Calculated properties

surface decomposition of CHNH$_2$* to CNH$_2$* + H* on the Si termination of CoSi$_2$(111) | harmonic transition-state theory on RPBE//rev-vdW-DF2 | log10 of the forward rate constant in s⁻¹ (200 °C): 6.0 | log10 of the forward rate constant in s⁻¹ (300 °C): 7.4 | log10 of the forward rate constant in s⁻¹ (400 °C): 8.4 | log10 of the backward rate constant in s⁻¹ (300 °C, per site at unit coverages): 5.4
Si$_2$H$_6$(a) + F(a) → SiH$_3$SiH$_2$(a) + HF(a) step at the silicon-terminated (011) plane of IrSi (indexed with b < a < c) | harmonic transition-state theory on RPBE//rev-vdW-DF2 (remark: the path may rise further; only an estimate, as no saddle converged) | log10 of the forward rate constant in s⁻¹ (200 °C, per site at unit coverages): 7.8 | log10 of the forward rate constant in s⁻¹ (300 °C, per site at unit coverages): 8.5 | log10 of the forward rate constant in s⁻¹ (400 °C, per site at unit coverages): 9.0
loss of one H atom from adsorbed CH$_3$CH$_2$OH to the Rh(111) surface, leaving CH$_3$CHOH* and H*, at a CO precoverage of 9.9 per nm², A = 1.01 nm² | harmonic transition-state theory on r2SCAN+rVV10//rev-vdW-DF2 (remark: the same calculation in rev-vdW-DF2 missed its lab check on clean surfaces' barriers; the barrier may be too high, as the path starts above the reactants' lowest state; the barrier may be too low, as DFT didn't follow the whole path; the slab's lower magnetic state isn't used) | log10 of the forward rate constant in s⁻¹ (200 °C): 6.5 | log10 of the forward rate constant in s⁻¹ (300 °C): 7.6 | log10 of the forward rate constant in s⁻¹ (400 °C): 8.3
reaction MoH2Cp2* + H* → MoH2(Cp)* + CpH* on Mo(110) precovered with 4.6 H per nm², A = 1.75 nm² | harmonic transition-state theory on optB88-vdW//rev-vdW-DF2 (remark: the same calculation in rev-vdW-DF2 missed its lab check on clean surfaces' barriers; the barrier may be too low, as DFT didn't follow the whole path; DFT didn't follow the whole path; may be too fast, as any rise to the separated fragments isn't counted) | log10 of the forward rate constant in s⁻¹ (200 °C, per site at unit coverages): 0.3 | log10 of the forward rate constant in s⁻¹ (300 °C, per site at unit coverages): 2.5 | log10 of the forward rate constant in s⁻¹ (400 °C, per site at unit coverages): 4.1
surface reaction cyclo[CH(SiH$_3$)CHCHCHCH]* → (C5H5)* + SiH$_3$* over the Ni/Si-terminated (111) plane of NiSi | harmonic transition-state theory on r2SCAN+rVV10//rev-vdW-DF2 (remark: the same calculation in rev-vdW-DF2 missed its lab check on barriers; a much lower path may exist; the saddle is mainly another motion than the bond's breaking) | log10 of the forward rate constant in s⁻¹ (200 °C): -4.1 | log10 of the forward rate constant in s⁻¹ (300 °C): -1.1 | log10 of the forward rate constant in s⁻¹ (400 °C): 1.1 | log10 of the backward rate constant in s⁻¹ (300 °C, per site at unit coverages): -9.8 | log10 of the reaction probability per collision from the gas (300 °C): -2.2
dissociation of adsorbed TiH(NH$_2$)Cl into adsorbed TiH(NH$_2$) and Cl on the N/Ti-terminated TiN(100) surface | harmonic transition-state theory on optB88-vdW//rev-vdW-DF2 (remark: the same calculation in rev-vdW-DF2 missed its lab check on barriers) | log10 of the forward rate constant in s⁻¹ (200 °C): -0.1 | log10 of the forward rate constant in s⁻¹ (300 °C): 2.1 | log10 of the forward rate constant in s⁻¹ (400 °C): 3.7 | log10 of the backward rate constant in s⁻¹ (300 °C, per site at unit coverages): 10.8
the reaction Zr(cyclo[CCHCHCHCH])(N(CH3)2)3* → Zr(N(CH3)2)3* + cyclo[CCHCHCHCH]* on Si-terminated ZrSi2(021) (axes c < a < b) | harmonic transition-state theory on r2SCAN+rVV10//rev-vdW-DF2 (remark: the same calculation in rev-vdW-DF2 missed its lab check on barriers) | log10 of the forward rate constant in s⁻¹ (200 °C): 0.8 | log10 of the forward rate constant in s⁻¹ (300 °C): 3.2 | log10 of the forward rate constant in s⁻¹ (400 °C): 4.8 | log10 of the backward rate constant in s⁻¹ (300 °C, per site at unit coverages): 2.5
surface decomposition of SiI$_3$OH* to SiI$_2$OH* + I* on the Si termination of tetragonal-phase MoSi$_2$(112) | harmonic transition-state theory on rev-vdW-DF2 (remark: this method missed its lab check on barriers) | log10 of the forward rate constant in s⁻¹ (200 °C): 10.1 | log10 of the forward rate constant in s⁻¹ (300 °C): 10.6 | log10 of the forward rate constant in s⁻¹ (400 °C): 11.0 | log10 of the backward rate constant in s⁻¹ (300 °C, per site at unit coverages): -3.5 | log10 of the reaction probability per collision from the gas (300 °C): -0.7
SiC(a) → C(a) + Si(a) over the Al/Ni-terminated NiAl(110) facet | harmonic transition-state theory on r2SCAN+rVV10//rev-vdW-DF2 (remark: the same calculation in rev-vdW-DF2 missed its lab check on barriers) | log10 of the forward rate constant in s⁻¹ (200 °C): 4.4 | log10 of the forward rate constant in s⁻¹ (300 °C): 5.8 | log10 of the forward rate constant in s⁻¹ (400 °C): 6.8 | log10 of the backward rate constant in s⁻¹ (300 °C, per site at unit coverages): 4.8
dissociation step *HCOOH → *HCO + *OH on the (111) facet of Ir | harmonic transition-state theory on r2SCAN+rVV10//rev-vdW-DF2 (remark: the same calculation in rev-vdW-DF2 missed its lab check on barriers) | log10 of the forward rate constant in s⁻¹ (200 °C): 8.6 | log10 of the forward rate constant in s⁻¹ (300 °C): 9.2 | log10 of the forward rate constant in s⁻¹ (400 °C): 9.6 | log10 of the backward rate constant in s⁻¹ (300 °C, per site at unit coverages): 9.6 | log10 of the reaction probability per collision from the gas (300 °C): -0.1
transformation of surface-bound Mo(NH$_3$)F$_4$ into surface-bound Mo(NH$_2$)(HF)F$_3$ on the Mo/N-terminated (001) facet of β-phase Mo$_2$N | harmonic transition-state theory on rev-vdW-DF2 (remark: this method missed its lab check on barriers) | log10 of the forward rate constant in s⁻¹ (200 °C): 1.9 | log10 of the forward rate constant in s⁻¹ (300 °C): 3.6 | log10 of the forward rate constant in s⁻¹ (400 °C): 4.8 | log10 of the backward rate constant in s⁻¹ (300 °C): 10.2
reaction TiCpCl2* → TiCl2* + (Cp)* on Si-terminated C54-TiSi2(111) | harmonic transition-state theory on RPBE//rev-vdW-DF2 (remark: the saddle is mainly another motion than the bond's breaking) | log10 of the forward rate constant in s⁻¹ (200 °C): 2.0 | log10 of the forward rate constant in s⁻¹ (300 °C): 3.9 | log10 of the forward rate constant in s⁻¹ (400 °C): 5.3
reaction HCOOH* → HCO* + OH* on Ru(0001) precovered with 1.9 (EtCp) per nm², A = 1.59 nm² | harmonic transition-state theory on r2SCAN+rVV10//rev-vdW-DF2 (remark: the same calculation in rev-vdW-DF2 missed its lab check on clean surfaces' barriers) | log10 of the forward rate constant in s⁻¹ (200 °C): 10.3 | log10 of the forward rate constant in s⁻¹ (300 °C): 10.6 | log10 of the forward rate constant in s⁻¹ (400 °C): 10.9
the reaction CH2CHC* → CHCHC* + H* on Al-terminated γ-TiAl(110) | harmonic transition-state theory on rev-vdW-DF2 (remark: this method missed its lab check on barriers) | log10 of the forward rate constant in s⁻¹ (200 °C): 6.6 | log10 of the forward rate constant in s⁻¹ (300 °C): 7.6 | log10 of the forward rate constant in s⁻¹ (400 °C): 8.4 | log10 of the backward rate constant in s⁻¹ (300 °C, per site at unit coverages): 3.2
the reaction CH2CH* → CH2C* + H* on Al/Rh-terminated RhAl(110) | harmonic transition-state theory on rev-vdW-DF2 (remark: this method missed its lab check on barriers) | log10 of the forward rate constant in s⁻¹ (200 °C): 8.9 | log10 of the forward rate constant in s⁻¹ (300 °C): 9.6 | log10 of the forward rate constant in s⁻¹ (400 °C): 10.2 | log10 of the backward rate constant in s⁻¹ (300 °C, per site at unit coverages): 9.6
dissociation step *Co(CH$_2$CHCH$_2$)(CO)$_2$ → *Co(CH$_2$CHCH$_2$)(CO) + *CO on the (0001) facet of Co | harmonic transition-state theory on rev-vdW-DF2 (remark: this method missed its lab check on barriers; the saddle has no imaginary mode on a rigid slab) | log10 of the forward rate constant in s⁻¹ (200 °C): 10.7 | log10 of the forward rate constant in s⁻¹ (300 °C): 11.2 | log10 of the forward rate constant in s⁻¹ (400 °C): 11.6 | log10 of the backward rate constant in s⁻¹ (300 °C, per site at unit coverages): 10.2
dissociation step *SiH$_2$CH$_3$ → *CH$_3$ + *SiH$_2$ on the (111) facet of Cu | harmonic transition-state theory on optB88-vdW//rev-vdW-DF2 (remark: the same calculation in rev-vdW-DF2 missed its lab check on barriers) | log10 of the forward rate constant in s⁻¹ (200 °C): -1.7 | log10 of the forward rate constant in s⁻¹ (300 °C): 0.7 | log10 of the forward rate constant in s⁻¹ (400 °C): 2.5 | log10 of the backward rate constant in s⁻¹ (300 °C, per site at unit coverages): 9.2
the reaction Ta(CH3OH)(CH3O)N* → Ta(CH3O)N* + CH3OH* on N-terminated ε-TaN(10-11) | harmonic transition-state theory on RPBE//rev-vdW-DF2 (remark: the barrier may be far too high, as the path may not begin at the reactant's lowest pose) | log10 of the forward rate constant in s⁻¹ (200 °C): 10.6 | log10 of the forward rate constant in s⁻¹ (300 °C): 11.3 | log10 of the forward rate constant in s⁻¹ (400 °C): 11.8 | log10 of the backward rate constant in s⁻¹ (300 °C, per site at unit coverages): 5.6
the reaction RuH2(PF3)* → RuH2* + PF3* on Al-terminated RuAl(100) | harmonic transition-state theory on rev-vdW-DF2 (remark: this method missed its lab check on barriers) | log10 of the forward rate constant in s⁻¹ (200 °C): -4.3 | log10 of the forward rate constant in s⁻¹ (300 °C): -1.1 | log10 of the forward rate constant in s⁻¹ (400 °C): 1.1
splitting of Al(C$_2$H$_5$)$_3$* into Al(C$_2$H$_5$)$_2$* + C$_2$H$_5$* on the mixed aluminum/cobalt-terminated CoAl(110) surface | harmonic transition-state theory on r2SCAN+rVV10//rev-vdW-DF2 (remark: the same calculation in rev-vdW-DF2 missed its lab check on barriers; no saddle, as the path falls straight to the products; the slab's lower magnetic state isn't used) | log10 of the forward rate constant in s⁻¹ (200 °C): 13.0 | log10 of the forward rate constant in s⁻¹ (300 °C): 13.1 | log10 of the forward rate constant in s⁻¹ (400 °C): 13.1 | log10 of the backward rate constant in s⁻¹ (300 °C, per site at unit coverages): 5.7 | log10 of the reaction probability per collision from the gas (300 °C): 0.0
surface decomposition of Al(CH$_3$)BrCl* to Al(CH$_3$)Cl* + Br* on the Al termination of Al$_3$Ti(110) | harmonic transition-state theory on optB88-vdW//rev-vdW-DF2 (remark: the same calculation in rev-vdW-DF2 missed its lab check on barriers) | log10 of the forward rate constant in s⁻¹ (200 °C): 11.1 | log10 of the forward rate constant in s⁻¹ (300 °C): 11.4 | log10 of the forward rate constant in s⁻¹ (400 °C): 11.6 | log10 of the backward rate constant in s⁻¹ (300 °C, per site at unit coverages): 12.4 | log10 of the reaction probability per collision from the gas (300 °C): 0.0
reaction SiF$_2$CH$_3$(a) → SiFCH$_3$(a) + F(a) on δ-Ni$_2$Si(100), Ni termination, b < a < c axis convention | harmonic transition-state theory on RPBE//rev-vdW-DF2 | log10 of the forward rate constant in s⁻¹ (200 °C): 3.2 | log10 of the forward rate constant in s⁻¹ (300 °C): 5.0 | log10 of the forward rate constant in s⁻¹ (400 °C): 6.2 | log10 of the backward rate constant in s⁻¹ (300 °C, per site at unit coverages): 11.2
AlCl₂* + CuI* → AlCl₂I* + Cu* on θ-CuAl₂(001) (Al termination) | harmonic transition-state theory on r2SCAN+rVV10//rev-vdW-DF2 (remark: the same calculation in rev-vdW-DF2 missed its lab check on barriers; the saddle is only one stage's, and another may be higher; DFT didn't follow the whole path) | log10 of the forward rate constant in s⁻¹ (200 °C, per site at unit coverages): 4.9 | log10 of the forward rate constant in s⁻¹ (300 °C, per site at unit coverages): 6.2 | log10 of the forward rate constant in s⁻¹ (400 °C, per site at unit coverages): 7.1
surface reaction CH$_3$CH(a) → CH$_3$(a) + CH(a) over Si-terminated PtSi(011) (axes b < a < c) | harmonic transition-state theory on RPBE//rev-vdW-DF2 | log10 of the forward rate constant in s⁻¹ (200 °C): -10.0 | log10 of the forward rate constant in s⁻¹ (300 °C): -6.0 | log10 of the forward rate constant in s⁻¹ (400 °C): -3.1